Formula	Case	Functional	Remark	Log10 of the rate constant of crossing the barrier in s⁻¹ (from the adsorbed state, 300 °C)	Log10 of the rate constant of crossing the barrier in s⁻¹ (from the adsorbed state, 400 °C)
(101) surface of α-cristobalite SiO2 with 4.9 Q³ silanols per nm²	reaction O-SiHCl(OH)* + H2O → O-SiH(OH)2* + HCl (co-reactant's ligand exchange; following O-H* + SiHCl3 → O-SiHCl2* + HCl and then O-SiHCl2* + H2O → O-SiHCl(OH)* + HCl; the grafted Si is bonded to one O of the surface), 1.63 nm² cell	transition-state theory on RPBE//r2SCAN+rVV10	r2SCAN+rVV10 missed its lab check on barriers; a higher saddle may lie on the way; this method's largest rise lies between other states	2.8	4.1